DFT results

[r2SCAN+rVV10] bare Ge(100), with buckled dimers (p(2×2)), etch step PF3(g) → F (on 1 Ge) + PF2 (on 1 Ge) (PF3 breaking its P-F bond), 1.28 nm² cell: F-P distance at the transition state (a bond that the reaction breaks) = 1.94 Å